Relaxed structures from a DFT study of Ta(NtBu)(NEt2)3 adsorbed on bare bixbyite In2O3(111)

They can include metastable forms and reference structures, such as a clean host or a free molecule. Learned potentials proposed many of the starting structures, and made any amorphous part.

A slab (C16H39In48N4O72Ta), relaxed in r2SCAN+rVV10 with the first 40 atoms held:
180
Lattice="14.3236 0 0 -7.1618 12.4046 0 0 0 32" pbc="T T F"
O -0.072 6.263 5
O 1.769 9.211 5
O -1.705 9.331 5
O 3.417 6.011 5.369
O -3.668 6.436 5.37
O 0.243 12.359 5.369
O 10.505 0.03 5.508
O 8.788 2.981 5.468
O 1.933 3.287 5.507
O 5.347 3.3 5.468
O 7.343 6.12 5.468
O 9.039 9.083 5.508
In -0.003 8.268 5.784
In 6.966 1.944 5.857
In 9.152 5.06 5.857
In 5.36 5.396 5.857
In -1.804 5.543 5.966
In 3.259 8.071 5.965
In -1.462 11.191 5.966
In 10.611 2.016 6.104
In 3.6 2.203 6.105
In 1.517 5.307 6.093
In 7.268 8.181 6.105
In -3.327 8.433 6.094
In 1.802 11.065 6.093
In 0.326 2.225 6.333
In -5.4 11.005 6.333
In 5.066 11.575 6.333
O 1.904 0.682 6.372
O 12.775 1.308 6.37
O 6.798 10.41 6.373
O 5.116 0.781 6.595
O 11.085 4.04 6.595
O 5.277 7.579 6.595
O -0.346 4.232 6.854
O 3.665 9.989 6.854
O -3.326 10.585 6.854
O 1.596 7.308 7.069
O -1.633 7.364 7.07
O 0.03 10.133 7.069
O 7.216 2.215 7.942
O 8.807 5.144 7.945
O 5.414 5.067 7.973
O 10.519 1.809 8.228
O 3.465 2.401 8.24
O 7.469 8.201 8.238
O -3.921 8.287 8.35
O 1.952 4.89 8.382
O 1.974 11.631 8.367
O 0.316 1.993 8.468
O -5.604 11.138 8.46
O 5.263 11.671 8.468
In 5.332 1.301 8.742
In 10.528 3.978 8.746
In 2.052 0.822 8.817
In 12.587 1.359 8.81
In 5.571 7.11 8.792
In 6.837 10.214 8.799
In 7.151 4.13 8.95
In 0.012 4.149 8.971
In -3.591 10.333 8.953
In 3.548 10.313 8.984
In 1.792 6.931 9.14
In -2.04 7.436 9.116
In 0.306 10.441 9.129
In 8.706 1.144 9.163
In 8.975 6.97 9.159
In 3.787 4.301 9.254
O -1.597 9.532 9.432
O -0.265 6.3 9.493
O -1.927 3.4 9.573
O 1.887 8.981 9.579
O 5.162 9.024 9.585
O -3.256 12.372 9.575
O 6.814 0.094 9.668
O 10.858 5.867 9.686
O 7.122 6.053 9.942
O 3.802 6.46 9.887
O 5.519 3.107 9.985
O 8.861 3.221 9.974
O 7.119 10.548 10.844
O 1.629 0.864 10.87
O 12.724 0.948 10.854
O 0.347 4.028 11.085
O -3.856 10.079 11.066
O 3.492 10.645 11.116
O 9.044 0.689 11.3
O 9.222 7.456 11.333
O 3.232 4.183 11.382
O 0.288 10.337 11.408
O -1.925 7.574 11.501
In -0.312 6.047 11.615
In -1.79 9.669 11.562
In 7.019 0.09 11.788
In -1.516 2.952 11.832
In 10.739 6.042 11.811
O 1.529 7.016 11.756
In 2.028 9.177 11.799
In 5.339 9.597 11.791
In 11.063 0.19 11.934
In 8.612 9.456 11.912
In -3.848 12.213 11.854
In 1.804 2.682 11.955
In 7.378 6.26 12.021
In 8.966 2.843 12.063
In 5.165 3.179 12.077
In 3.609 6.193 12.114
In 7.159 12.379 12.136
O 5.573 5.249 12.425
O 6.898 8.263 12.398
O 6.981 2.123 12.486
O 9.003 4.937 12.474
O -1.915 4.978 12.453
O -1.903 11.57 12.454
O 3.668 1.792 12.595
O 10.911 2.235 12.58
O 3.837 8.28 12.759
O 0.057 1.964 12.922
O -5.477 11.288 12.944
O 5.399 11.442 12.931
H -0.299 8.349 13.188
H 1.296 4.415 13.354
H 2.023 11.762 13.448
H 3.55 10.975 13.94
H -0.013 10.746 14.035
N 1.841 9.757 14.064
H 5.793 8.212 14.164
C -0.393 8.656 14.232
C 2.488 11.082 14.193
C 1.544 4.242 14.407
H -1.447 8.858 14.446
H 2.341 3.497 14.496
N 3.204 6.145 14.53
C 0.45 9.875 14.523
H 4.364 4.383 14.715
H 5.264 5.868 14.7
H 1.129 6.288 14.74
H 6.392 9.745 14.737
H -0.099 7.804 14.844
H 0.649 3.826 14.868
C 1.923 5.581 14.997
Ta 3.133 8.252 14.962
C 4.361 5.411 15.105
C 6.006 8.773 15.072
H 7.917 7.812 15.152
H 10.176 0.262 15.529
C 2.387 11.773 15.548
H 0.428 10.067 15.599
C 7.088 8.017 15.834
N 4.755 8.951 15.808
H 1.369 12.087 15.781
H 1.926 5.525 16.089
H 6.716 7.063 16.216
H 2.741 11.123 16.348
H 5.159 11.575 16.303
N 2.166 8.177 16.468
C 4.444 5.354 16.623
H 7.488 8.587 16.674
H 6.687 10.829 16.748
H 5.391 4.886 16.902
H -0.601 8.203 16.918
H 0.065 6.562 17.001
C 5.64 10.927 17.037
H 3.647 4.758 17.068
H 4.412 6.354 17.06
C 4.936 9.576 17.115
C 0.022 7.528 17.505
H 3.952 9.69 17.561
H 0.757 10.19 17.644
C 1.428 8.114 17.707
H 5.506 8.903 17.771
H 5.608 11.418 18.012
H 2.245 6.199 18.339
C 1.273 9.513 18.325
H -0.463 7.384 18.473
H 2.241 9.948 18.574
C 2.192 7.227 18.7
H 3.21 7.595 18.836
H 0.688 9.448 19.246
H 1.69 7.224 19.67

A slab (C16H39In48N4O72Ta), relaxed in r2SCAN+rVV10 with the first 40 atoms held:
180
Lattice="14.3236 0 0 -7.1618 12.4046 0 0 0 32" pbc="T T F"
O -0.072 6.263 5
O 1.769 9.211 5
O -1.705 9.331 5
O 3.417 6.011 5.369
O -3.668 6.436 5.37
O 0.243 12.359 5.369
O 10.505 0.03 5.508
O 8.788 2.981 5.468
O 1.933 3.287 5.507
O 5.347 3.3 5.468
O 7.343 6.12 5.468
O 9.039 9.083 5.508
In -0.003 8.268 5.784
In 6.966 1.944 5.857
In 9.152 5.06 5.857
In 5.36 5.396 5.857
In -1.804 5.543 5.966
In 3.259 8.071 5.965
In -1.462 11.191 5.966
In 10.611 2.016 6.104
In 3.6 2.203 6.105
In 1.517 5.307 6.093
In 7.268 8.181 6.105
In -3.327 8.433 6.094
In 1.802 11.065 6.093
In 0.326 2.225 6.333
In -5.4 11.005 6.333
In 5.066 11.575 6.333
O 1.904 0.682 6.372
O 12.775 1.308 6.37
O 6.798 10.41 6.373
O 5.116 0.781 6.595
O 11.085 4.04 6.595
O 5.277 7.579 6.595
O -0.346 4.232 6.854
O 3.665 9.989 6.854
O -3.326 10.585 6.854
O 1.596 7.308 7.069
O -1.633 7.364 7.07
O 0.03 10.133 7.069
O 7.216 2.214 7.941
O 8.807 5.143 7.944
O 5.414 5.067 7.973
O 10.519 1.809 8.228
O 3.464 2.4 8.24
O 7.469 8.201 8.238
O -3.921 8.286 8.349
O 1.952 4.889 8.382
O 1.974 11.63 8.368
O 0.316 1.993 8.468
O -5.604 11.138 8.46
O 5.263 11.671 8.468
In 5.332 1.3 8.742
In 10.528 3.977 8.746
In 2.051 0.822 8.817
In 12.587 1.358 8.81
In 5.571 7.11 8.792
In 6.837 10.214 8.799
In 7.151 4.13 8.949
In 0.012 4.149 8.971
In -3.591 10.333 8.953
In 3.548 10.312 8.985
In 1.792 6.93 9.14
In -2.04 7.435 9.116
In 0.306 10.44 9.129
In 8.706 1.143 9.163
In 8.975 6.97 9.159
In 3.787 4.3 9.254
O -1.598 9.531 9.432
O -0.264 6.3 9.493
O -1.927 3.399 9.573
O 1.887 8.98 9.579
O 5.162 9.023 9.586
O -3.256 12.371 9.575
O 6.814 0.093 9.668
O 10.858 5.866 9.686
O 7.123 6.053 9.941
O 3.803 6.46 9.887
O 5.519 3.106 9.983
O 8.861 3.22 9.974
O 7.119 10.546 10.845
O 1.628 0.863 10.87
O 12.723 0.948 10.854
O 0.347 4.027 11.085
O -3.857 10.078 11.066
O 3.491 10.643 11.116
O 9.044 0.688 11.3
O 9.222 7.456 11.334
O 3.232 4.182 11.381
O 0.288 10.335 11.408
O -1.926 7.572 11.499
In -0.311 6.045 11.616
In -1.79 9.668 11.561
In 7.019 0.089 11.787
In -1.516 2.951 11.832
In 10.739 6.041 11.811
O 1.531 7.013 11.758
In 2.027 9.173 11.799
In 5.339 9.596 11.792
In 11.062 0.189 11.934
In 8.611 9.455 11.913
In -3.848 12.211 11.854
In 1.803 2.681 11.954
In 7.379 6.26 12.02
In 8.966 2.842 12.063
In 5.165 3.176 12.075
In 3.612 6.191 12.114
In 7.158 12.378 12.136
O 5.575 5.246 12.42
O 6.898 8.262 12.402
O 6.98 2.121 12.486
O 9.003 4.936 12.474
O -1.914 4.977 12.453
O -1.903 11.568 12.454
O 3.668 1.79 12.594
O 10.911 2.235 12.58
O 3.838 8.28 12.76
O 0.057 1.963 12.922
O -5.478 11.287 12.944
O 5.397 11.441 12.931
H -0.302 8.33 13.184
H 1.314 4.405 13.368
H 2.006 11.755 13.445
H 3.535 10.979 13.944
H -0.028 10.722 14.033
N 1.835 9.748 14.064
H 5.799 8.248 14.169
C -0.39 8.629 14.231
C 2.472 11.08 14.193
C 1.583 4.224 14.415
H 2.391 3.49 14.483
N 3.223 6.145 14.533
H -1.444 8.818 14.455
C 0.442 9.855 14.522
H 4.412 4.401 14.717
H 5.288 5.899 14.693
H 6.377 9.788 14.748
H 1.149 6.263 14.767
H -0.08 7.776 14.834
H 0.701 3.793 14.887
C 1.953 5.564 15.01
Ta 3.136 8.253 14.963
C 4.394 5.429 15.104
C 6.003 8.81 15.078
H 7.925 7.872 15.157
H 10.143 0.263 15.531
C 2.36 11.77 15.547
H 0.418 10.047 15.598
C 7.093 8.064 15.84
N 4.748 8.968 15.813
H 1.338 12.077 15.775
H 1.969 5.501 16.102
H 6.733 7.104 16.217
H 2.714 11.122 16.349
H 5.123 11.596 16.335
N 2.167 8.167 16.467
C 4.488 5.377 16.622
H 7.485 8.635 16.683
H 6.658 10.859 16.77
H 5.442 4.921 16.896
H -0.6 8.131 16.913
H 0.103 6.506 17.012
H 3.702 4.77 17.073
H 4.445 6.376 17.058
C 4.919 9.586 17.125
C 5.611 10.944 17.061
C 0.038 7.476 17.507
H 3.932 9.688 17.569
H 0.708 10.154 17.632
C 1.429 8.095 17.706
H 5.493 8.914 17.779
H 5.575 11.423 18.041
H 2.289 6.203 18.35
C 1.242 9.493 18.316
H -0.445 7.33 18.476
H 2.2 9.955 18.558
C 2.214 7.231 18.705
H 3.223 7.623 18.838
H 0.662 9.42 19.239
H 1.712 7.224 19.675

The free adsorbate (C16H39N4Ta), relaxed in r2SCAN+rVV10:
60
C16H39N4Ta
Ta 0.12 -0.004 -0.015
C -1.717 1.165 3.359
C -1.858 -0.103 2.508
C -1.479 -1.33 3.346
C -3.306 -0.238 2.022
N -0.982 -0.014 1.377
H -0.689 1.271 3.709
H -2.379 1.128 4.228
H -1.97 2.046 2.766
H -2.126 -1.42 4.222
H -0.444 -1.25 3.683
H -1.573 -2.239 2.749
H -3.414 -1.131 1.403
H -3.586 0.63 1.422
H -3.996 -0.314 2.867
C 1.905 2.648 2.194
C 2.239 1.186 1.912
N 1.872 0.759 0.567
C 2.771 1.222 -0.486
C 4.142 0.553 -0.478
H 0.832 2.812 2.073
H 2.432 3.322 1.517
H 2.184 2.919 3.215
H 1.703 0.552 2.621
H 3.309 1.012 2.086
H 2.893 2.314 -0.445
H 2.296 1.026 -1.458
H 4.694 0.783 0.433
H 4.741 0.903 -1.322
H 4.044 -0.531 -0.547
C 2.51 -3.071 -0.506
C 1.555 -2.257 -1.373
N 0.33 -1.877 -0.68
C -0.663 -2.94 -0.595
C -1.523 -3.042 -1.852
H 3.417 -3.331 -1.058
H 2.046 -4 -0.171
H 2.79 -2.496 0.378
H 1.315 -2.812 -2.291
H 2.077 -1.351 -1.709
H -0.172 -3.904 -0.403
H -1.305 -2.741 0.266
H -0.912 -3.228 -2.737
H -2.246 -3.856 -1.767
H -2.067 -2.108 -2.008
C -3.236 1.048 -1.729
C -2.012 1.852 -1.305
N -0.763 1.107 -1.421
C -0.256 0.981 -2.783
C 0.314 2.274 -3.36
H -4.147 1.643 -1.623
H -3.331 0.158 -1.104
H -3.171 0.728 -2.771
H -2.124 2.154 -0.262
H -1.957 2.777 -1.893
H 0.53 0.213 -2.792
H -1.036 0.591 -3.453
H 0.723 2.1 -4.358
H -0.453 3.044 -3.449
H 1.106 2.664 -2.72
